{"compound": "PbWS4", "space_group": "P1", "method": "rVV10", "mean atomic volume [Å³ per atom]": 23.2}
{"compound": "In4NSb2As", "space_group": "Cm, #8", "method": "DFT (PBEsol)", "mean atomic volume [Å³ per atom]": 27.2}